DFT results

B2GP-PLYP-D3(BJ)//ωB97X-D3(BJ) run on the gas-phase dissociative ionization e⁻ + SO(OH)2 → SO(OH)⁺ + OH + 2 e⁻, parent molecule: sulfurous acid (remark: not checked against measurements) finished: thermochemical threshold at 0 K = 11.81 eV
r²SCAN on HSE06 geometries run on Si, pair made of a substitutional Pt dopant and a substitutional B dopant, charge 0, spin 1/2, about C3v symmetry, nucleus: Si with 4 Si at 2.35 to 2.37 Å, 6.14 Å from the atom with the most spin, mean of 3 alike (remark: the isotropic part lacks core polarization) finished: isotropic hyperfine constant a(²⁹Si) = -25.6 MHz, ²⁹Si dipolar hyperfine coupling T (A∥ = a_iso + 2T) = -4.71 MHz
PBEsol on r²SCAN geometries run on amorphous W₂C with one added Na atom, starting positions at the largest voids, after relaxation, mean over sites (remark: not checked against measurements; a learned potential made the glass; the glass settled further at some sites) finished: E_sol (ref. bulk Na) = 2.57 eV
r²SCAN + T-matrix and Boltzmann transport run on 4H-SiC, Si-site W, polytype 4H, cubic (k) Si site, charge state +2, N_def = 1E20 cm^-3, direction-averaged, carrier scattering of phonons omitted (remark: this method missed its lab check on dopants that give free carriers; the defect's scattering is probably a little low) finished: κ_lat at room temperature with the defect modeled as a pure force-constant perturbation = 294 W/(m·K)